CsK2MnF6 (I4/mmm)
functional: PBE+U
calculated Eg sampled on the k-grid (possibly larger than the full-zone gap, set to 0 when less than 0.1 eV): 1.61 eV

Sr3V2O5F2 (I4/mmm)
functional: PBE+U
calculated Eg sampled on the k-grid (possibly larger than the full-zone gap, set to 0 when less than 0.1 eV): 1.10 eV